| compound | space group | case | method | result |
|---|---|---|---|---|
| Mo-Al compound Mo4Al3 | I4/mmm, #139 | substitutional W impurity at the Mo site (next to 6 Al and 8 Mo), 1 in 20 | PBEsol | substitution energy 0.24 eV |
| (311)-oriented diamond cubic Si surface | Fd-3m, #227 | 16.4 Å film, hydrogen-capped | HSE06 | ionization potential 5.15 eV |